DFT results

[r2SCAN0+SOC] rhombohedral CaBi2SnO6 (R3): calculated E_gap = 4.62 eV
[HSE06] tetragonal Ta3VMo2 (P4/mmm): calculated E_gap = 0.00 eV
[r2SCAN+rVV10] trigonal HfSnS2Se2 (P-3m1): calculated E_gap = 0.46 eV
[vdW-DF3-opt1] hexagonal Zr2Se (P63/mmc): electronic density of states near the Fermi level (within about 0.2 eV) = 0.521 states/eV per atom